First-principles data

Compound & Symmetry & Method & Volume-specific absorption cross-section σ_abs/V of a small sphere in H₂O (400–700 nm) [μm²/μm³] & Volume-specific absorption cross-section σ_abs/V of a small sphere in H₂O (700–1350 nm) [μm²/μm³] \\
\hline
Rh₄Pd₃CaO₁₂ & Im3̄ & r2SCAN & 12 & 6.3 \\
PtBi₂AgO₆ & R3 & r2SCAN & 9.1 & 5.3 \\
AlPd₈P₂ & C2/m & r2SCAN & 20 & 5.1 \\
PuCm₂O₆ & P3̄m1 & r2SCAN+U & 12 & 4.1 \\
Au₂LaBa & Pmn2₁ & r2SCAN & 30 & 6.9 \\
BaPd2Au3 & P6/mmm & r2SCAN & 19 & 6.8 \\
NbCrB4 & P6/mmm & r2SCAN & 14 & 3.9 \\
Cu₂Y₂Si₃ & Cmcm & r2SCAN & 12 & 4.8 \\
Pd₆Sr₂SiP & R3̄m & r2SCAN & 20 & 8.1 \\
Au₃Cu₂Pd₃ & Immm & r2SCAN & 20 & 4.7 \\
CuPt₄Pd₄ & I4/mmm & r2SCAN & 13 & 2.6 \\
BaNi2Ga9 & P6/mmm & r2SCAN & 10 & 2.8 \\
Ga₃AuLa & I4mm & r2SCAN & 13 & 4.3 \\
Al₂Au₄Hf & R3̄m & r2SCAN & 22 & 3.9 \\
GaRh₆Nb₅ & Immm & r2SCAN & 9.1 & 3.1 \\
NbO₂ & P2/c & r2SCAN & 23 & 9.9 \\